monoclinic C4H5LiO2 (space group C2/c), holes in the valence band | HSE06+SOC | Seebeck coefficient at 300 K and a carrier concentration of 1e+21 cm⁻³: 64 uV/K
orthorhombic Ca2Al2Hf2O9 (space group Pbcn), Hf_Al center, at the chemical potential limit most favorable to the defect | r2SCAN with HSE06 band edges | defect formation energy with EF halfway between the VBM and CBM: 0.28 eV
orthorhombic BaIrCuAl5 (space group Imm2) | r²SCAN | Vzz at the Ir nucleus: -4.02 ×10²¹ V/m² | quadrupole asymmetry parameter for iridium: 0.47
ZnO (space group R3m) | GW (G₀W₀@r2SCAN) | calculated smallest direct gap: 3.07 eV | calculated SOC-corrected band gap: 3.05 eV | calculated lowest direct bandgap including spin-orbit interaction: 3.05 eV; vs measured: ZnO (hexagonal): band gap = 3.2 eV (300 K, direct); ZnO (wurtzite, P63mc): band gap = 3.35 eV (300 K, direct)